First-principles data

According to DFT (LDA), Ag2AlBS4 [I-4] has a reciprocal of the direction-averaged inverse hole effective mass of 0.859 mₑ.